amorphous indium gallium zinc oxide with an atomic ratio of In:Ga:Zn = 3:2:1, In atom (bonded to 6 O; 3.90 Å from the defect) at an O vacancy (charge 0; the missing O was bonded to 1 In, 1 Ga and 2 Zn; nearest metals Ga at 1.7 Å, Zn at 2.0 Å, In at 2.4 Å, Zn at 2.5 Å and Ga at 3.2 Å); r2SCAN meta-GGA (remark: such values missed their lab check, which had only other elements; a learned potential made the glass); ¹¹⁵In NMR quadrupolar coupling parameter C_Q 290 MHz; asymmetry parameter of the nuclear quadrupole interaction 0.43
amorphous InGaO_x (In/Ga = 2/1), In atom (bonded to 5 O at 2.06 to 2.47 Å), pristine, quenched model 3; r2SCAN with semicore states (remark: such values missed their lab check, which had only other elements; a learned potential made the glass); ¹¹⁵In NMR quadrupolar coupling parameter C_Q 372 MHz
amorphous InZnO_x (In/Zn = 1/3), In atom (bonded to 5 O; 3.27 Å from the defect) at an O vacancy (charge 0; the missing O was bonded to 1 In and 3 Zn; nearest metals In at 1.7 Å, Zn at 1.8 Å, Zn at 2.1 Å, Zn at 2.5 Å and In at 3.3 Å); r2SCAN meta-GGA (remark: such values missed their lab check, which had only other elements; a learned potential made the glass; it may ionize in a larger cell); ¹¹⁵In NMR quadrupolar coupling parameter C_Q 293 MHz; asymmetry parameter of the nuclear quadrupole interaction 0.51
amorphous indium gallium zinc oxide with an atomic ratio of In:Ga:Zn = 10:1:1, In atom (neighbours O at 2.08, 2.12, 2.13 and 2.25 Å; H at 1.76 Å; nearest metal In at 3.14 Å; 1.76 Å from the defect) at an O vacancy holding one H (charge +1; as H on metal; the missing O was bonded to 2 In and 1 Ga; nearest metals In at 1.8 Å, In at 2.2 Å, Ga at 2.8 Å, In at 3.2 Å and In at 3.6 Å); r2SCAN meta-GGA (remark: such values missed their lab check, which had only other elements; a learned potential made the glass); ¹¹⁵In NMR quadrupolar coupling parameter C_Q -281 MHz; asymmetry parameter of the nuclear quadrupole interaction 0.64
amorphous indium gallium zinc oxide with an atomic ratio of In:Ga:Zn = 1:4:1, In atom (bonded to 6 O; 3.84 Å from the defect) at an O vacancy with one H 2.5 Å away (charge +1; as H on metal; the missing O was bonded to 3 Ga; the metals nearest to the vacant site are Ga at 1.8 Å, Ga at 2.2 Å, Ga at 2.3 Å, Zn at 2.8 Å and Ga at 3.1 Å); r2SCAN meta-GGA (remark: such values missed their lab check, which had only other elements; a learned potential made the glass); ¹¹⁵In NMR quadrupolar coupling parameter C_Q -127 MHz; asymmetry parameter of the nuclear quadrupole interaction 0.09
amorphous In-Ga-Zn oxide (In:Ga:Zn = 1:1:2), In atom (bonded to 6 O; 2.82 Å from the defect) at interstitial H (charge -1; as a hydroxyl; nearest metals Zn at 2.5 Å, Zn at 2.6 Å, Zn at 2.6 Å, Zn at 2.6 Å and In at 2.7 Å); LAK on r2SCAN geometries (remark: such values missed their lab check, which had only other elements; a learned potential made the glass; it may ionize in a larger cell; metals trap two of the electrons, and in HSE06 such forms are almost never as stable as charge +1; includes a lasting rearrangement of the glass); ¹¹⁵In NMR quadrupolar coupling parameter C_Q -273 MHz
amorphous InGaO_x (In/Ga = 1/2), In atom (bonded to 6 O; 3.93 Å from the defect) at an O vacancy (charge 0; the missing O was bonded to 3 Ga; nearest metals Ga at 1.5 Å, In at 2.2 Å, Ga at 2.8 Å, Ga at 2.9 Å and Ga at 3.4 Å); HSE06 on r2SCAN geometries (remark: such values missed their lab check, which had only other elements; a learned potential made the glass; the sign means little, as η is near 1); ¹¹⁵In NMR quadrupolar coupling parameter C_Q -147 MHz
amorphous InGaZnO<sub>4</sub> generated with a cooling rate of 3 K/ps, In atom (bonded to 5 O at 2.05 to 2.36 Å), pristine, quenched model 6; LAK on r2SCAN geometries (remark: such values missed their lab check, which had only other elements; a learned potential made the glass); ¹¹⁵In NMR quadrupolar coupling parameter C_Q 198 MHz
amorphous In-Zn oxide (In:Zn = 5:1), In atom (bonded to 6 O; 2.69 Å from the defect) at interstitial H (charge +1; as a hydroxyl; nearest metals In at 2.7 Å, Zn at 2.7 Å, In at 2.8 Å, In at 2.9 Å and In at 3.2 Å); LAK on r2SCAN geometries (remark: such values missed their lab check, which had only other elements; a learned potential made the glass; includes a lasting rearrangement of the glass); ¹¹⁵In NMR quadrupolar coupling parameter C_Q -176 MHz
amorphous InZnO_x (In/Zn = 2/1), In atom (bonded to 6 O at 2.15 to 2.23 Å), pristine, quenched model 5; r2SCAN with semicore states (remark: such values missed their lab check, which had only other elements; a learned potential made the glass; the sign means little, as η is near 1); ¹¹⁵In NMR quadrupolar coupling parameter C_Q -158 MHz
In<sub>2</sub>O<sub>3</sub> (amorphous), In atom (bonded to 6 O; 3.55 Å from the defect) at interstitial H (charge -1; as H on metal; nearest metals In at 1.9 Å, In at 2.0 Å, In at 2.9 Å, In at 3.3 Å and In at 3.4 Å); LAK on r2SCAN geometries (remark: such values missed their lab check, which had only other elements; a learned potential made the glass; the structure isn't a minimum in HSE06; usually not the lowest form at this charge); ¹¹⁵In NMR quadrupolar coupling parameter C_Q 133 MHz
amorphous InGaO_x (In/Ga = 1/1), In atom (neighbours O at 2.06, 2.09, 2.17, 2.17 and 2.23 Å; nearest metal In at 3.09 Å; 2.61 Å from the defect) at an O vacancy (charge +2; the missing O was bonded to 3 In and 1 Ga; nearest metals In at 2.4 Å, In at 2.4 Å, Ga at 2.5 Å, In at 2.6 Å and Ga at 3.1 Å); HSE06 on r2SCAN geometries (remark: such values missed their lab check, which had only other elements; a learned potential made the glass; includes a lasting rearrangement of the glass); ¹¹⁵In NMR quadrupolar coupling parameter C_Q 296 MHz; asymmetry parameter of the nuclear quadrupole interaction 0.81
amorphous indium gallium zinc oxide with an atomic ratio of In:Ga:Zn = 1:2:1, In atom (with a share of the trapped electrons; neighbours O at 2.13, 2.19, 2.23, 2.30 and 2.47 Å; nearest metal Zn at 2.66 Å; 2.08 Å from the defect) at an O vacancy (charge 0; the missing O was bonded to 2 In, 1 Ga and 1 Zn; nearest metals Zn at 1.7 Å, In at 2.1 Å, In at 2.1 Å, Ga at 2.5 Å and In at 3.3 Å); r2SCAN meta-GGA (remark: such values missed their lab check, which had only other elements; a learned potential made the glass); ¹¹⁵In NMR quadrupolar coupling parameter C_Q -88 MHz; asymmetry parameter of the nuclear quadrupole interaction 0.50
amorphous indium gallium zinc oxide with an atomic ratio of In:Ga:Zn = 3:1:1, In atom (neighbours O at 2.11, 2.15, 2.29, 2.34 and 2.60 Å; H at 1.94 Å; nearest metal Ga at 3.38 Å; 1.94 Å from the defect) at an O vacancy holding two H (charge 0; as two H on metals; the missing O was bonded to 4 In; nearest metals In at 2.1 Å, In at 2.2 Å, In at 2.4 Å, In at 2.6 Å and In at 3.8 Å); r2SCAN meta-GGA (remark: such values missed their lab check, which had only other elements; a learned potential made the glass; the structure isn't a minimum in HSE06); ¹¹⁵In NMR quadrupolar coupling parameter C_Q -249 MHz; asymmetry parameter of the nuclear quadrupole interaction 0.79
amorphous indium gallium zinc oxide with an atomic ratio of In:Ga:Zn = 3:1:2, In atom (bonded to 6 O; 3.25 Å from the defect) at interstitial H (charge -1; as H on metal; nearest metals Zn at 1.7 Å, In at 1.9 Å, In at 2.2 Å, In at 2.8 Å and In at 3.2 Å); r2SCAN meta-GGA (remark: such values missed their lab check, which had only other elements; a learned potential made the glass; usually not the lowest form at this charge); ¹¹⁵In NMR quadrupolar coupling parameter C_Q 200 MHz; asymmetry parameter of the nuclear quadrupole interaction 0.52
amorphous In-Ga-Zn oxide (In:Ga:Zn = 1:3:6), In atom (neighbours O at 2.06, 2.07, 2.15, 2.17 and 2.62 Å; nearest metal Ga at 2.93 Å; 2.51 Å from the defect) at an O vacancy (charge +2; the missing O was bonded to 1 In, 1 Ga and 2 Zn; nearest metals Ga at 2.2 Å, Zn at 2.2 Å, Zn at 2.3 Å, In at 2.5 Å and Zn at 2.9 Å); r2SCAN meta-GGA (remark: such values missed their lab check, which had only other elements; a learned potential made the glass); ¹¹⁵In NMR quadrupolar coupling parameter C_Q -310 MHz; asymmetry parameter of the nuclear quadrupole interaction 0.08